Computed values

When the transition state of the gas-phase protolysis W(OH)3Cl3 + H2O → W(OH)4Cl2 + HCl (singlet path) is calculated with ωB97X-D3(BJ), the distance between the W and Cl atoms of the bond being broken is 3.01 angstrom, the Mayer bond order of the breaking W–Cl bond is 0.35, the distance between the H and O atoms of the bond being broken is 1.34 angstrom, the Mayer bond order of the breaking H–O bond is 0.27, the forming W–O bond length is 2.07 angstrom and the MBO of the forming W–O bond is 0.72.

When the bimolecular gas-phase exchange WOF4 + BCl3 → WOClF3 + BCl2F is calculated with ωB97X-D3(BJ), the r_W–Cl (new bond in product 1) is 2.27 angstrom, the W–Cl Mayer bond order in the first product (new bond) is 1.13, the Hirshfeld charge of W in the first product is 0.92 e, the d(B–F) of the new bond in the second product is 1.32 angstrom, the Mayer bond order (MBO) of the newly formed B–F bond in the second product is 1.27 and the net charge on B in the second product from Hirshfeld population analysis is 0.25 e.

When the transition state of the gas-phase ligand exchange WH(O)2Cl + AlH3 → WH2(O)2 + AlH2Cl (singlet path, step 2 of 2) is calculated with ωB97X-D3(BJ), the length of the W–Cl bond that is cleaved in the reaction is 2.37 angstrom, the Mayer bond order of the W–Cl bond broken in the reaction is 1.00, the length of the Al–H bond that is cleaved in the reaction is 4.37 angstrom, the Mayer bond order of the Al–H bond broken in the reaction is 0.00, the d(W–H) for the bond formed by the reaction is 1.69 angstrom and the Mayer bond order of the W–H bond formed in the reaction is 0.96.